Task: estimate the HSE06 result for Ga_Si near the a-SiO₂/a-InGaZnO₄ interface (d = 5.7 Å from interface 1 into a-SiO₂, local coordination 4 × O) (remark: one site in one model; this method missed its lab check).
Answer: defect level (0/-1) above E_V of a-InGaZnO₄ 0.71 eV, trap depth below the conduction band of amorphous InGaZnO₄, 0/-1 transition 1.91 eV, defect level (0/-1) above E_V of a-SiO₂ 1.47 eV and trap depth below the conduction band of amorphous SiO₂, 0/-1 transition 6.01 eV

Task: estimate the TASK result for interstitial O atom in the vicinity of the a-Al₂O₃/a-InGaZnO₄ interface (5.0 Å from interface 2 in a-Al₂O₃, bonded to 1 O for q = +2 and to 3 Al for q = -2) (remark: one site in one model; a metastable level in HSE06; the glass itself may hold the carrier; not converged with the cell's size; its depth differs with its charge; the same calculation in HSE06 missed its lab check).
Answer: defect level (+2/+1) above E_V of a-InGaZnO₄ 0.22 eV